| crystal | case | theory | remark | ΔE‡ relative to the separated reactants [eV] | activation barrier from the adsorbed state [eV] | ΔE_TS = E_TS(with inhibitor) − E_TS(without inhibitor), best site on each surface [eV] |
|---|---|---|---|---|---|---|
| methylated amorphous SiO2 with 2.8 Si-CH3/nm² and 1.4 OH/nm² (model of SiOCH) | reaction Ru(tmm)(CO)3 → Ru(tmm)(CO)2* + CO (Ru(tmm)(CO)3 = tricarbonyl(trimethylenemethane)ruthenium) at a full inhibitor layer of HCOOH (bound by HCOOH + OH* → CHO2* + H2O; 1.4 per nm²), less one molecule per cell,, 1.45 nm² cell | HSE06-D3(BJ)//r²SCAN+rVV10 | not checked against measurements; an unconfirmed saddle; one patch of a glass that a learned potential made; the slab may have a lower form | 1.22 | 1.81 | 0.07 |